Formula, Symmetry, System, Functional, Remark, Result
monoclinic Hf3VO8, C2/m, "Va_O^{0} defect (site 3 of 3), relative to the pure elements, supercell of 36 atoms", HSE, doubtful: it includes the strain energy of another functional's geometry, defect formation enthalpy ΔHf 3.77 eV
tetragonal Sr4Fe3IrSi4, P-4m2, "Va_Fe^{0} defect (site 3 of 3), 24 atoms per supercell", GGA-PBEsol, -, mean outward NN displacement Δr around the defect 0.090 Å; max. displacement of host atoms 0.091 Å
fluorite-type uranium dinitride, -, "C_N defect, site fraction 1/32", BEEF-vdW, -, computed largest gap near EF 0.605 eV; computed ε(lowest unoccupied) − ε(highest occupied) 0.000 eV
LaYS3, P21/m, "(010) surface, 11.9 Å film", HISS, -, computed smallest direct gap 2.721 eV
TaRh2Al, P4/mmm, "(110) surface, 4.1 Å film", HSE, -, average DOS within approximately ±0.2 eV of the Fermi level 0.527 states/eV per atom
orthorhombic HfTi3Sn2, Amm2, -, r²SCAN, -, mass per unit volume 8.083 g/cm^3; mean NN distance 2.801 Å; average distance d_avg from Ti to the 11 nearest atoms 3.046 Å; average distance d_avg from Hf to the 11 nearest atoms 2.987 Å
monoclinic Ga4TeSeS2, Cm, -, r2SCAN+D3(BJ), -, hole effective mass (harmonic mean over directions) 0.422 m_e; median optical transition energy 5.158 eV
orthorhombic Y6PdCu5, Cmmm, -, BEEF-vdW, -, average DOS within approximately ±0.4 eV of the Fermi level 0.738 states/eV per atom